First-principles data

According to r2SCAN, Zn4CuBa (#12) has a Ba 5p electron count per atom (filled states) of 6.0, an E_F-referenced center of mass of the occupied Ba 5p partial DOS of -13.69 eV, a Cu 3d electron count per atom (filled states) of 9.8, an E_F-referenced center of mass of the occupied Cu 3d partial DOS of -3.15 eV, a Zn 3d electron count per atom (filled states) of 10 and an E_F-referenced center of mass of the occupied Zn 3d partial DOS of -7.46 eV. At the r2SCAN level, Sr3SeO6 (#9) shows a Se 4p electron count per atom (filled states) of 1.4, a band center ε_4p − E_VBM of occupied Se states of -5.82 eV, an O 2p electron count per atom (filled states) of 5.1 and a band center ε_2p − E_VBM of occupied O states of -2.09 eV. At the r2SCAN level, AlV8Ge2 (#12) shows a V 3d electron count per atom (filled states) of 4.0, an E_F-referenced center of mass of the occupied V 3d partial DOS of -1.64 eV, an Al 3p electron count per atom (filled states) of 2.5, an E_F-referenced center of mass of the occupied Al 3p partial DOS of -2.93 eV, a Ge 4s electron count per atom (filled states) of 1.4 and an E_F-referenced center of mass of the occupied Ge 4s partial DOS of -9.67 eV. At the r2SCAN level, InSc3B4 (#47) shows a Sc 3d electron count per atom (filled states) of 1.9, an E_F-referenced center of mass of the occupied Sc 3d partial DOS of -2.29 eV, an In 5s electron count per atom (filled states) of 1.1, an E_F-referenced center of mass of the occupied In 5s partial DOS of -6.29 eV, an In 5p electron count per atom (filled states) of 2.3 and an E_F-referenced center of mass of the occupied In 5p partial DOS of -2.82 eV. At the r2SCAN level, TlZnInF6 (Imma) shows an In 5s electron count per atom (filled states) of 0.4, a band center ε_5s − E_VBM of occupied In states of -5.60 eV, an In 5p electron count per atom (filled states) of 0.5, a band center ε_5p − E_VBM of occupied In states of -3.88 eV, a F 2p electron count per atom (filled states) of 5.6 and a band center ε_2p − E_VBM of occupied F states of -2.89 eV. At the r2SCAN level, PdHg2KF8 (#2) shows a F 2p electron count per atom (filled states) of 5.6 and a band center ε_2p − E_VBM of occupied F states of -3.22 eV. At the r2SCAN+U level, Sr3CeFe2O9 (P-3m1) shows a Ce 5d electron count per atom (filled states) of 1.6, an E_F-referenced center of mass of the occupied Ce 5d partial DOS of -3.50 eV, a Ce 4f electron count per atom (filled states) of 0.9, an E_F-referenced center of mass of the occupied Ce 4f partial DOS of -2.11 eV, a Fe 3d electron count per atom (filled states) of 5.6 and an E_F-referenced center of mass of the occupied Fe 3d partial DOS of -6.08 eV. According to r2SCAN, Sn3La10P3 (#189) has a La 5d electron count per atom (filled states) of 2.1, an E_F-referenced center of mass of the occupied La 5d partial DOS of -1.68 eV, a La 4f electron count per atom (filled states) of 0.1, an E_F-referenced center of mass of the occupied La 4f partial DOS of -1.43 eV, a Sn 5s electron count per atom (filled states) of 1.3 and an E_F-referenced center of mass of the occupied Sn 5s partial DOS of -7.12 eV. According to r2SCAN, Al12CoMg16 (#8) has a Co 3d electron count per atom (filled states) of 8.2, an E_F-referenced center of mass of the occupied Co 3d partial DOS of -1.46 eV, an Al 3p electron count per atom (filled states) of 3.0 and an E_F-referenced center of mass of the occupied Al 3p partial DOS of -3.25 eV. At the r2SCAN level, Ho2OSeF2 (P63/m) shows a F 2p electron count per atom (filled states) of 5.6 and a band center ε_2p − E_VBM of occupied F states of -5.82 eV. According to r2SCAN, Sc3Y2S6 (#12) has an Y 4d electron count per atom (filled states) of 2.1, a Sc 3d electron count per atom (filled states) of 1.8, a S 3p electron count per atom (filled states) of 4.7 and an E_F-referenced center of mass of the occupied S 3p partial DOS of -4.86 eV. At the r2SCAN+rVV10 level, NbSeSCl2 (#2) shows a Nb 4d electron count per atom (filled states) of 3.9, a Se 4p electron count per atom (filled states) of 4.0, a band center ε_4p − E_VBM of occupied Se states of -3.56 eV, a S 3p electron count per atom (filled states) of 4.1, a band center ε_3p − E_VBM of occupied S states of -3.95 eV and a Cl 3p electron count per atom (filled states) of 5.4.